Simulation summary

| Formula | Symmetry | Case | Method | Work function [eV] |
|---|---|---|---|---|
| Pd6Ca2Si(0001) | R-3m | 5.0 Å thick film | HISS | 4.3 |
| Y2ZnIn | - | (110) film, about 8 Å thick, with Al for the outermost In | DFT-PBEsol | 3.7 |
| TaSiC2(010) | Cm | 6.5 Å thick film | DFT-PBEsol | 4.2 |
| Co5Fe(110) | P4/mmm | 6.9 Å thick film | DFT-PBEsol | 4.7 |